- Tl2CuAgS2 (P-4m2): r2SCAN+SOC (remark: doubtful: it includes the strain energy of another functional's geometry) alloy formation enthalpy from the P4/nmm parent compounds TlCuS and TlAgS 50.27 meV atom⁻¹